DFT results

## bare GaAs(110), Cl atom (bonded to Zr; one of 2 alike) of intact adsorbed ZrCl4, coverage 0.74 per nm²
PBEsol ΔSCF on r²SCAN+rVV10 geometries results
remark: not checked against measurements
Cl 2p3/2 XPS chemical shift referenced to the Cl atom bonded to Zr in the free ZrCl4 molecule: -2.31 eV

## bare (-111) surface of monoclinic HfO2, Cl atom (in Cl4Nb; bonded to Nb) of reacted NbCl5 (split into Cl4Nb (on Hf and O) and Cl (on Hf)), coverage 0.76 per nm²
r²SCAN ΔSCF on r²SCAN+rVV10 geometries results
remark: not checked against measurements; other products may be lower
Cl 2p3/2 BE shift from the 5-atom average of Cl bonded to Nb in gas-phase NbCl5: -1.74 eV
initial-state contribution to the Cl 2p3/2 core-level shift relative to Cl bonded to Nb in gaseous NbCl5, a mean over 5 such atoms: -0.64 eV
ΔEFS(Cl 2p3/2) relative to the mean over 5 Cl atoms bonded to Nb in gaseous NbCl5: -1.10 eV

## structurally distorted (100)-oriented cubic TaN with a bare surface, Cl atom (bonded to B, and to Ta of the surface; one of 2 alike) of intact adsorbed BCl3, coverage 0.65 per nm²
RPBE ΔSCF on r²SCAN+rVV10 geometries results
remark: not checked against measurements; the thin slab distorts; the surface is metastable, as it has a lower form; the slab is probably too thin, so it may be 0.4 eV off; a bond of the surface opens
Cl 2p3/2 binding energy shift relative to Cl bonded to B in gas-phase BCl3 (work function of the adsorbate-free surface added): -3.21 eV

## Si(100)-(2×1):H,NH2 with one of each on every dimer and all NH2 along the same edge of the row, Cl atom (bonded to Si; one of 6 alike) of intact adsorbed Si2Cl6, coverage 0.85 per nm²
PBEsol ΔSCF on r²SCAN+rVV10 geometries results
remark: not checked against measurements
Cl 2p3/2 XPS chemical shift referenced to the Cl atom bonded to Si in the free Si2Cl6 molecule: -2.96 eV

## SiO2(101) (α-cristobalite, single SiOH: 4.9 nm⁻²), Cl atom (bonded to Sn; accepting an H bond from O; one of 2 alike) of intact adsorbed SnCl2, coverage 0.61 per nm²
PBEsol ΔSCF on r²SCAN+rVV10 geometries results
remark: not checked against measurements
Cl 2p3/2 XPS chemical shift referenced to the Cl atom bonded to Sn in the free SnCl2 molecule: -0.82 eV

## uncovered (0001) face of cobalt, Cl atom (bonded to 3 Co of the surface; one of 3 alike) of reacted InCl3 (split into In (on Co) and 3 × Cl (on Co)), coverage 1.19 per nm²
r²SCAN ΔSCF on r²SCAN+rVV10 geometries results
remark: not checked against measurements; other products may be lower
Cl 2p3/2 binding energy shift relative to Cl bonded to In in gas-phase InCl3 (work function of the adsorbate-free surface added): -2.19 eV
Cl 2p3/2 BE shift, initial-state part (adsorbate-free surface WF added, reference: Cl bonded to In in gas-phase InCl3): 0.71 eV
Cl 2p3/2 BE shift due to final-state effects, referenced to Cl bound to In in InCl3 vapor (WF of the adsorbate-free surface added to the BE): -2.90 eV

## bare (100) face of diamond, reconstructed 2×1 with symmetric dimers, Cl atom (in CH2AlCl; bonded to Al) of reacted AlMe2Cl (split into CH2AlCl (on C), CH3 (on C) and H (on C)), coverage 0.99 per nm²
PBEsol ΔSCF on r²SCAN+rVV10 geometries results
remark: not checked against measurements; other products may be lower
ΔEB(Cl 2p3/2) relative to gaseous Me2AlCl, Cl bonded to Al: -0.17 eV

## uncovered (111) face of rhodium, Cl atom (in Cl3MoO; bonded to Mo, and to 2 Rh of the surface) of the adsorbed product of the step MoOCl4 → MoOCl3* + Cl*, coverage 1.01 per nm²
PBEsol ΔSCF on r²SCAN+rVV10 geometries results
remark: not checked against measurements; the product may have lower forms
Cl 2p3/2 binding energy shift relative to Cl bonded to Mo in gas-phase MoOCl4 (work function of the adsorbate-free surface added): -1.84 eV

## bare (-111) surface of monoclinic ZrO2, Cl atom (bonded to Si, and to Zr of the surface) of intact adsorbed SiH2Cl2, coverage 0.75 per nm²
HSE06 ΔSCF on r²SCAN+rVV10 geometries results
remark: not checked against measurements; at best metastable, as a reacted form is lower
Cl 2p3/2 XPS chemical shift referenced to the Cl atom bonded to Si in the free SiH2Cl2 molecule: -1.99 eV

## bare (010)-oriented β-Ga2O3 surface, Cl atom (in ClMoO2; bonded to Mo, and to Ga of the surface) of reacted MoO2Cl2 (split into ClMoO2 (on Ga and O) and Cl (on Ga)), coverage 0.73 per nm²
r²SCAN ΔSCF on r²SCAN+rVV10 geometries results
remark: not checked against measurements; the surface is metastable, as it has a lower form; other products may be lower
Cl 2p3/2 XPS chemical shift referenced to the Cl atom bonded to Mo in the free MoO2Cl2 molecule: -1.54 eV
Cl 2p3/2 BE shift, initial-state part (reference: Cl bonded to Mo in gas-phase MoO2Cl2): -0.43 eV
final-state contribution to the Cl 2p3/2 core-level shift relative to Cl bonded to Mo in gas-phase MoO2Cl2: -1.11 eV

## uncovered (111) face of iridium, Cl atom (in Cl3Mo; bonded to Mo) of the adsorbed product of the step MoCl4* → MoCl3* + Cl* (earlier: MoCl5 dissociates at its bond to Cl), coverage 0.98 per nm²
r²SCAN ΔSCF on r²SCAN+rVV10 geometries results
remark: not checked against measurements; the product may have lower forms; a charge-transfer final state, so the main line may lie higher
Cl 2p3/2 binding energy shift relative to Cl bonded to H in gas-phase HCl (work function of the adsorbate-free surface added): -4.46 eV
Cl 2p3/2 BE shift due to final-state effects, referenced to Cl bound to H in HCl vapor (WF of the adsorbate-free surface added to the BE): -3.87 eV

## bare, unpassivated (0001) surface of the α polymorph of Al2O3, Cl atom (bonded to Ta; Cl-Ta 2.44 Å) of intact adsorbed TaCl5, coverage 0.73 per nm²
r²SCAN ΔSCF on r²SCAN+rVV10 geometries results
remark: not checked against measurements
Cl 2p3/2 BE shift from the 5-atom average of Cl bonded to Ta in gas-phase TaCl5: -3.14 eV
initial-state contribution to the Cl 2p3/2 core-level shift relative to Cl bonded to Ta in gaseous TaCl5, a mean over 5 such atoms: -2.16 eV
ΔEFS(Cl 2p3/2) relative to the mean over 5 Cl atoms bonded to Ta in gaseous TaCl5: -0.98 eV

## clean (010) face of orthorhombic NiSi (Pnma, shortest axis b), Cl atom (in Cl3Ta; bonded to Ta, and to Ni of the surface; one of 2 alike) of reacted TaCl5 (split into Cl3Ta (on Ni and Si) and 2 × Cl (on Si)), coverage 0.89 per nm²
RPBE ΔSCF on r²SCAN+rVV10 geometries results
remark: not checked against measurements; the thin slab distorts; the surface is metastable, as it has a lower form; other products may be lower
ΔEB(Cl 2p3/2) + Φ(adsorbate-free surface), relative to the average over 5 Cl bonded to Ta in gaseous TaCl5: -2.06 eV

## pristine (101) facet of anatase TiO2, Cl atom (bonded to Si, and to Ti of the surface; one of 2 alike) of intact adsorbed SiHCl3, coverage 0.86 per nm²
PBEsol ΔSCF on r²SCAN+rVV10 geometries results
remark: not checked against measurements; at best metastable, as a reacted form is lower
Cl 2p3/2 XPS chemical shift referenced to the Cl atom bonded to Si in the free SiHCl3 molecule: -0.69 eV

## bare (10-10)-oriented β-Si3N4 surface, Cl atom (bonded to Si) of intact adsorbed SiH2Cl2, coverage 0.76 per nm²
r²SCAN ΔSCF on r²SCAN+rVV10 geometries results
remark: not checked against measurements; at best metastable, as a reacted form is lower
Cl 2p3/2 XPS chemical shift referenced to the Cl atom bonded to Si in the free SiH2Cl2 molecule: -0.15 eV
Cl 2p3/2 BE shift, initial-state part (reference: Cl bonded to Si in gas-phase SiH2Cl2): 0.99 eV
final-state contribution to the Cl 2p3/2 core-level shift relative to Cl bonded to Si in gas-phase SiH2Cl2: -1.14 eV

## Si0.5Ge0.5(100) with Si–OH and Ge–H on every dimer, alternating sides along the dimer row, Cl atom (in Cl3Si; bonded to Si; one of 3 alike) of reacted SiHCl3 (split into Cl3HOSi (with OH from the slab, with no bond to the surface) and H (on Si)), coverage 0.82 per nm²
r²SCAN ΔSCF on r²SCAN+rVV10 geometries results
remark: not checked against measurements; one random arrangement of the alloy; other products may be lower
Cl 2p3/2 XPS chemical shift referenced to the Cl atom bonded to Si in the free SiHCl3 molecule: -1.68 eV
Cl 2p3/2 BE shift, initial-state part (reference: Cl bonded to Si in gas-phase SiHCl3): -0.43 eV
final-state contribution to the Cl 2p3/2 core-level shift relative to Cl bonded to Si in gas-phase SiHCl3: -1.25 eV

## bare, unpassivated (100) TiN, Cl atom (bonded to Ta, and to Ti of the surface; one of 4 alike) of intact adsorbed TaCl5, coverage 0.86 per nm²
r²SCAN ΔSCF on r²SCAN+rVV10 geometries results
remark: not checked against measurements
ΔEB(Cl 2p3/2) + Φ(adsorbate-free surface), relative to the average over 5 Cl bonded to Ta in gaseous TaCl5: -3.95 eV
initial-state part of the Cl 2p3/2 shift (relative to Cl bonded to Ta in gaseous TaCl5, a mean over 5 such atoms, after adding the adsorbate-free surface's work function): -1.80 eV
final-state (screening) part of the Cl 2p3/2 shift (relative to Cl bonded to Ta in gaseous TaCl5, a mean over 5 such atoms, after adding the adsorbate-free surface's work function): -2.15 eV

## La2O3(0001) (hexagonal, hydroxylated, 10.0 OH/nm²), Cl atom (in Cl3Ti; bonded to Ti) of the adsorbed product of the step O-H* + TiCl4 → O-TiCl3* + HCl, coverage 0.83 per nm²
HSE06 ΔSCF on r²SCAN+rVV10 geometries results
remark: not checked against measurements; one of several forms of this termination; the surface is metastable, as it has a lower form; the product may have lower forms; a little less sure, as it converged slowly
Cl 2p3/2 XPS chemical shift referenced to the Cl atom bonded to Ti in the free TiCl4 molecule: -4.42 eV